According to DFT-r2SCAN, Ir2LaP2 [P4/nmm] has a 5d-projected electron count per La site in the occupied bands of 2.4, a DOS-weighted average of E − EF over occupied La 5d states of -3.29 eV, a 4f-projected electron count per La site in the occupied bands of 0.2, a DOS-weighted average of E − EF over occupied La 4f states of -2.18 eV, a 5d-projected electron count per Ir site in the occupied bands of 7.8 and a DOS-weighted average of E − EF over occupied Ir 5d states of -3.60 eV.